Formula	System	Theory	Remark	Result
hydroxylated α-Al2O3(0001), with 15.3 bridging OH per nm²	surface O atom (bonded to 2 Al, and to Ir of the adsorbate; accepting an H bond from O; 0.1 Å below the adsorbate-free surface's top heavy atom) beside the adsorbed product of the step O-H* + Ir(acac)3 → O-Ir(acac)2* + Hacac, coverage 0.73 per nm²	PBEsol ΔSCF on r2SCAN+rVV10 geometries	its lab check passed, but had no case like this; the product may have lower forms	oxygen 1s core-electron binding energy shift (ΔCEBE) from the same level in the substrate -0.50 eV
pristine hexagonal La2O3(0001)	O atom (bonded to C, and to La of the surface; one of 3 alike) of intact adsorbed Mo(CO)6, coverage 0.83 per nm²	r2SCAN ΔSCF on r2SCAN+rVV10 geometries	its lab check passed, but had no case like this; the substrate's O line converged slowly; a bond of the surface opens; a little less sure, as it converged slowly	oxygen 1s core-electron binding energy shift (ΔCEBE) from the same level in the substrate 4.46 eV; relaxation contribution to the O 1s chemical shift with respect to the substrate peak 0.87 eV
homogeneous gas reaction Ga(CH3)3 + O → Ga(CH2)(CH3)2 + OH (abstraction by O)	-	ωB97M-V//ωB97X-D3(BJ)	-	ΔHr(T = 298 K) -14.6 kJ mol⁻¹; molar Gibbs energy change on reaction at 100 °C and a pressure of 1 bar -26.1 kJ mol⁻¹; molar Gibbs energy change on reaction at 200 °C and a pressure of 1 bar -29.8 kJ mol⁻¹; molar Gibbs energy change on reaction at 300 °C and a pressure of 1 bar -33.6 kJ mol⁻¹; molar Gibbs energy change on reaction at 400 °C and a pressure of 1 bar -37.5 kJ mol⁻¹
aqueous conversion of [Te(C2HO4)(OH)3] (seesaw, singlet, ligand bound by 1 carboxyl O, protonated at carboxyl O) to [Te(C2O4)(OH)2(H2O)] (square pyramidal, singlet, ligand bound by 2 carboxyl O)	balanced by liquid water; ligand, in any protonation state: oxalate	ωB97M-V/SMD//B3LYP-D4 with no outer waters	not checked against measurements	standard Gibbs energy change (ΔG°, 25 °C) 8.5 kJ mol⁻¹
GaN	In_{Ga}–V_{Ga} center, charge 0, spin 3/2, about Cs symmetry, nucleus: Ga with 4 N at 1.92 to 1.95 Å, 5.2 Å from the atom with the most spin, mean of 2 alike	hybrid DFT (HSE06)	the isotropic part lacks core polarization	principal value of A(⁶⁹Ga) closest to zero -32.2 MHz; middle principal value of A(⁶⁹Ga) by magnitude -32.8 MHz; principal value of A(⁶⁹Ga) with the greatest magnitude -33.3 MHz
fluorinated monoclinic HfO2(-111) surface (18.3 F/nm²)	F atom (bonded to Mo; F-Mo 1.82 Å; one of 4 alike) of intact adsorbed MoF6, coverage 0.76 per nm²	r2SCAN on r2SCAN+rVV10 geometries	the surface is metastable, as it has a lower form; a bond of the surface opens; less sure, as electrons probably drifted into a level that the hole pulls down	Bader charge of F with the core hole (hole charge included) 0.07 e; Bader electrons gained by the adsorbate upon core-hole creation (overestimates the charge transfer) 0.08
4H-SiC	complex formed by a phosphorus-on-silicon substitution and a vanadium-on-silicon substitution, 4H polytype, charge +1, spin 1/2, on the quasi-cubic site of Si and the quasi-cubic site of Si, about C1 symmetry, nucleus: Si with 4 C at 1.88 to 1.90 Å, 3.13 Å from the atom with the most spin, mean of 2 alike	PBEsol on HSE06 geometries	-	local spin population from Voronoi analysis 0.007 electrons
4H-SiC (P63mc) with Be on 2.78% of the Si sites (1.3×10²¹ cm⁻³)	periodic array of neutral dopants, site beside 4 C (hexagonal), at the undoped r2SCAN lattice, site symmetry 3m, no spin-orbit coupling	LAK on r2SCAN geometries	the same calculation in HSE06 missed its lab check; another form is close in energy, and other methods may prefer it	theoretical Eg(doped) − Eg(undoped), taken between host-like band edges -0.178 eV
a-In-Ga-O (cation ratio In:Ga = 1:5)	O atom (bonded to 3 Ga; 3.11 Å from the defect) at an O vacancy (charge 0; the missing O was bonded to 3 Ga; nearest metals Ga at 1.4 Å, Ga at 1.7 Å, Ga at 2.8 Å, Ga at 3.1 Å and Ga at 3.3 Å)	HSE06 on r2SCAN geometries	such values missed their lab check; a learned potential made the glass; includes a lasting rearrangement of the glass	¹⁷O QCC (C_Q) 5.77 MHz
freestanding (001)-oriented antipolar Pbca ZrO2 thin film with a thickness of 6 cation layers	indexed on a 10.1 × 5.3 × 5.1 Å cell, at -3% biaxial strain, bare	r2SCAN+rVV10	not checked against measurements; it may have no barrier to the lower form; only metastable	surface formation energy (mean of both faces, relative to the equally strained crystal) 2.0 J m⁻²; E − E_bulk(monoclinic P21/c, unstrained) 637.6 meV per cation; E − E_min (E_min: lowest energy found for this film) 36 meV per cation; abs(E_vac(top face) − E_vac(bottom face)) 0.00 eV
2H-WS2 (space group P63/mmc) with Ti replacing 4.17% of the W atoms (7.7×10²⁰ cm⁻³)	bulk layered crystal, periodic array of neutral dopants, at the undoped r2SCAN+rVV10 lattice, site symmetry -6m2	r2SCAN+rVV10	not checked against measurements	mean Ti nearest-neighbour bond length 2.414 Å; magnitude of the Ti off-centring from the lattice site 0.00 Å; mean undoped-host bond length at the substitution site 2.409 Å
Al(CH3CH(CH2)CH3)3 adsorbed on Al-terminated RuAl(100) precovered with 1.2 chd per nm²	1.61 nm² cell, chd: 1,3-cyclohexadiene	r2SCAN+rVV10//rev-vdW-DF2	the same calculation in rev-vdW-DF2 missed its lab check on clean surfaces	adsorption energy, with more negative values meaning stronger binding -1.07 eV